Calculated properties

monoclinic HfO2 [P21/c], Mg on Hf's site by hybrid DFT (HSE06) (remark: this charge state isn't settled) -> closest magnesium–oxygen distance, charge state -2 2.03 Å, magnitude of the Mg displacement from its lattice site for defect charge -2 0.09 Å
polar orthorhombic zirconium oxide, point defect Mg_i by hybrid DFT (HSE06) (remark: this charge state isn't settled) -> closest magnesium–oxygen distance, charge state -2 1.93 Å